Calculations on a pair of neutral Ne and Re atoms in vacuum (most stable electronic state found, E = 0 for the dissociated atoms) with scalar-relativistic CCSD(T) (remark: not checked against measurements; lacks spin-orbit coupling, which matters here) yield an interaction energy (0.9 Å apart) of 124.7 eV, an interaction energy (1 Å apart) of 80.44 eV, an interaction energy (1.1 Å apart) of 52.40 eV, an interaction energy (1.2 Å apart) of 34.51 eV, an interaction energy (1.3 Å apart) of 22.54 eV and an interaction energy (1.4 Å apart) of 14.90 eV.
Calculations on an isolated pair of neutral Li and Te atoms (lowest electronic state found, relative to the separate atoms) with scalar-relativistic r²SCAN (remark: not checked against measurements) yield an interaction energy (1.4 Å apart) of 7.501 eV, an interaction energy (1.5 Å apart) of 4.682 eV, an interaction energy (1.6 Å apart) of 2.616 eV, an interaction energy (1.8 Å apart) of 0.038 eV and an interaction energy (2 Å apart) of -1.546 eV.
Calculations on a pair of neutral Ge and Hf atoms in vacuum (most stable electronic state found, E = 0 for the dissociated atoms) with scalar-relativistic r²SCAN (remark: not checked against measurements) yield an interaction energy (0.35 Å apart) of 8033.3 eV, an interaction energy (0.4 Å apart) of 5420.7 eV, an interaction energy (0.45 Å apart) of 3794.3 eV, an interaction energy (0.5 Å apart) of 2726.6 eV, an interaction energy (0.6 Å apart) of 1454.8 eV and an interaction energy (0.7 Å apart) of 795.4 eV.
With scalar-relativistic Hartree-Fock, we obtain for a pair of neutral Xe and W atoms in vacuum (most stable electronic state found, E = 0 for the dissociated atoms) (remark: not checked against measurements; lacks spin-orbit coupling, which matters here) an interaction energy (2 Å apart) of 8.828 eV, an interaction energy (2.2 Å apart) of 4.479 eV, an interaction energy (2.4 Å apart) of 2.356 eV, an interaction energy (2.6 Å apart) of 1.317 eV, an interaction energy (2.8 Å apart) of 0.791 eV and an interaction energy (3 Å apart) of 0.505 eV.